First-principles data

compound; space group; theory; result
LaCu3Si; I4mm; r²SCAN; "field gradient Vzz (La) 2.51 ×10²¹ V/m²; field gradient's asymmetry (La) 0.14; quadrupole coupling size (La) 12.5 MHz; highest NQR line (La) 2.67 MHz; field gradient Vzz (Si) 1.46 ×10²¹ V/m²; field gradient's asymmetry (Si) 0.01"
Fr2RbInF6; Fm-3m; r²SCAN; "electrons per atom (filled shells, F 2p) 5.7; band centre from the valence band top (filled shells, F 2p) -0.74 eV"